First-principles data

Calculations on B20 MnGe (at 15 GPa) with r²SCAN yield a wavenumber of the lowest-lying optical phonon at the Brillouin zone centre (negative if imaginary) of 143.4 cm-1. With optB88-vdW, we obtain for Ga3AsN2 [I-4m2] a mean atomic volume of 15.4 Å3/atom.